Simulation summary

Compound	Case	Method	Remark	Average length of the stretching bonds [Å]
α-cristobalite SiO2(101) with 4.9 single silanols per nm²	band of the Si-O stretch of O bonded to La and Si (the lower in wavenumber of 2 such; one mode per cell) at the reacting site after the step La-O-H* + Hf(NMe2)4 → La-O-Hf(NMe2)3* + HNMe2 (earlier: LaCp3 binds at O-H and loses Cp as CpH, then H2O replaces the grafted group's Cp with OH, releasing CpH (twice)), 1.6 nm² cell	GGA-PBEsol	another conformer than in r2SCAN+rVV10; other bonds also changed, which the equation doesn't show; the product may have lower forms	1.600